Calculated properties

phenakite-type FLiBe / r2SCAN / E_coh 4.81 eV/atom
Cs3Sb2I9 (cesium antimony iodide) (P-3m1) / r2SCAN+rVV10 / E_coh 2.53 eV/atom
cesium bismuth bromide perovskite / r2SCAN / E_coh 2.75 eV/atom
sigma-Ta2Al / r2SCAN+rVV10 / E_coh 7.10 eV/atom
NaAsS2 (P21/c) / r2SCAN / E_coh 3.18 eV/atom
rutile manganese(II) fluoride / r2SCAN / E_coh 4.54 eV/atom [measured: cohesive energy 294 kcal/mol (total bonding energy per mole of formula units)]
Rh2FeSn (I4/mmm) / r2SCAN+rVV10 / E_coh 5.41 eV/atom
ReB4 (rhenium tetraboride) (P63/mmc) / r2SCAN+rVV10 / E_coh 6.85 eV/atom